Simulation summary

We ran harmonic transition-state theory on RPBE//rev-vdW-DF2 on the reaction (CH3)2NNH2* → CH3N(CH2)NH2* + H* on Mo(110) precovered with 1.7 PhEt per nm² (1.75 nm² cell, PhEt: ethylbenzene) (remark: the search may have missed a lower arrangement of the layer; may be too fast, as any rise to the separated fragments isn't counted; the reactant is unbound in this method, so this means little) and found that its decadic logarithm of the forward rate coefficient in s⁻¹ at 200 °C is 9.3, its decadic logarithm of the forward rate coefficient in s⁻¹ at 300 °C is 9.9 and its decadic logarithm of the forward rate coefficient in s⁻¹ at 400 °C is 10.3.